SrCaCu(PO4)2 (Cm) / r2SCAN+U / mean atomic volume: 13.6 Å^3/atom
trigonal Zr2CoCuSn2(0001) (P3m1, trigonal) / DFT (r2SCAN) / surface energy: 1.66 J m-2
LiSrP (P63/mmc) / r2SCAN+rVV10 / ΔEf: -1.16 eV per atom
tetragonal GdCoRuGe2 (I-4m2, tetragonal) / DFT (r2SCAN) / modulus of elasticity in shear: 76 GPa / elastic modulus: 193 GPa
tetragonal TaCuGa2 (P4/mmm, tetragonal) / DFT (r2SCAN) / magnetic moment per atom: 0.00 μ_B/atom
orthorhombic Li(NH3)BH4 (P2_12_12_1, orthorhombic) / hybrid DFT (HSE06) / computed energy gap: 7.30 eV
monoclinic Ti3ON (C2/m, monoclinic) / DFT (r2SCAN) / incompressibility: 208 GPa
RbNa2P (Fm-3m) / r2SCAN+rVV10 / magnetic moment per atom: 0.00 μ_B/atom
tetragonal MgHgSn2As4 (I-4, tetragonal) / G0W0 with spin-orbit coupling / computed energy gap: 0.31 eV
monoclinic CaMn3V4O12 (C2/m, monoclinic) / r2SCAN+U / mean atomic volume: 10.2 Å^3/atom
rhombohedral Ag3MoO3F3 (R3, rhombohedral) / DFT (r2SCAN) / mean atomic volume: 13.9 Å^3/atom
cubic AlN (F-43m, cubic) / r2SCAN+rVV10, Reuss's bound at 300 K / r2SCAN-calculated K_Reuss at room temperature: 206.3 GPa [measured: AlN (P63mc): bulk modulus = 201 GPa]
Mn3Fe2Si3 (P63/mcm) / r2SCAN with spin-orbit coupling, self-consistent / MCA constant K from self-consistent r2SCAN calculations: -0.136 MJ/m³ / magnetocrystalline anisotropy energy per magnetic site in r2SCAN with self-consistent spin-orbit coupling: -0.017 meV
monoclinic CsK2AlO3 (C2/m, monoclinic) / the RPA on the volume (on r2SCAN's orbitals) / volume in the random-phase approximation: 18.86 Å^3/atom
cubic Zr6Co23 (Fm-3m, cubic) / PBEsol+DMFT at 600 K with a fixed double counting, paramagnetic / DMFT spectral gap in the paramagnetic state: 0.0 eV / largest instantaneous local magnetic moment along one axis from DMFT: 1.80 Bohr magnetons / largest long-lived local moment along one axis in paramagnetic DMFT: 1.36 Bohr magnetons
hexagonal YMn6Ge6 (P6/mmm, hexagonal) / DFT (r2SCAN) / mean atomic volume: 14.6 Å^3/atom